Computed values

Q: What does harmonic transition-state theory on r²SCAN+rVV10//rev-vdW-DF2 give for the reaction Al(CH3)2* → Al(CH3)* + CH3* on Al-terminated Al3Ti(110) (remark: the same calculation in rev-vdW-DF2 missed its lab check on barriers; no saddle, as the path falls straight to the products)?
A: The log10 of the forward rate constant in s⁻¹ (200 °C) is 12.3, the log10 of the forward rate constant in s⁻¹ (300 °C) is 12.3, the log10 of the forward rate constant in s⁻¹ (400 °C) is 12.3 and the log10 of the backward rate constant in s⁻¹ (300 °C, per site at unit coverages) is 12.0.